Q: What does DFT-LDA give for the (100) surface of orthorhombic ZnGeN2 [Pna21] (13.5 Å film)?
A: The ionization potential is 5.71 eV.

Q: What does HSE give for a two-dimensional (2D) nanosheet of Ge1 Sb2 Se2 Te2 [R3m, no. 160] (1 layer) (remark: doubtful)?
A: The ionization potential is 4.89 eV.

Task: estimate the GGA-PBEsol result for the (001) face of Ba2 O4 Ti1 [I4/mmm, no. 139] (6.7 Å film).
Answer: ionization potential 3.36 eV

Q: What does GGA-PBEsol give for the (11-20) surface of ScGaZnO4 [R3m] (4.9 Å film)?
A: The ionization potential is 5.83 eV.

Task: estimate the PBE+D3(BJ) result for a sheet of Ga3TeSe2 [Cm] (1 layer).
Answer: ionization potential 5.63 eV

Task: estimate the GGA-PBEsol result for the (11-20) face of WZ AlAs (16.2 Å film).
Answer: ionization potential 5.35 eV
In experiments on AlAs (F-43m), the ionisation energy is 6 eV.

Task: estimate the GGA-PBEsol result for a two-dimensional (2D) nanosheet of Bi1 Sb1 Se1 Te2 (remark: doubtful).
Answer: ionization potential 5.32 eV

Task: estimate the RPBE result for the (110) face of stishovite (SiO2) (15.0 Å film).
Answer: ionization potential 7.77 eV
In experiments on SiO2 (amorphous), the ionisation energy is 9.4 eV.

Q: What does GGA-PBE give for a sheet of B2CSe [R3m] (1 layer) (remark: doubtful)?
A: The ionization potential is 3.81 eV.

Task: estimate the HSE06@PBE result for the (10-10) surface of 4H-SiC [P63mc] (10.7 Å film, hydrogen-capped).
Answer: ionization potential 5.58 eV

Task: estimate the HSE result for the (11-20) face of Sb1 Te2 Tl1 [R-3m, no. 166] (11.2 Å film).
Answer: ionization potential 4.58 eV

Q: What does GGA-PBEsol give for the (110) face of H6 K1 Rb2 Sc1 [Fm-3m, no. 225] (6.5 Å film)?
A: The ionization potential is 4.40 eV.

Q: What does HSE06@PBE give for a two-dimensional (2D) nanosheet of 3R-MoSe2 (4 layers) (remark: doubtful)?
A: The ionization potential is 5.02 eV.

Task: estimate the rev-vdW-DF2 result for the (11-20) face of Ge3 Si1 Sn2 [P3m1, no. 156] (8.4 Å film, hydrogen-capped).
Answer: ionization potential 4.69 eV

Q: What does PBE+D3 give for the (010) face of ordered Ge0.5Si0.5O2 [P21/c, no. 14] (10.9 Å film)?
A: The ionization potential is 8.32 eV.

Task: estimate the HSE06@PBE result for the (110) face of N1 Nb1 O1 [I41md, no. 109] (4.2 Å film).
Answer: ionization potential 6.46 eV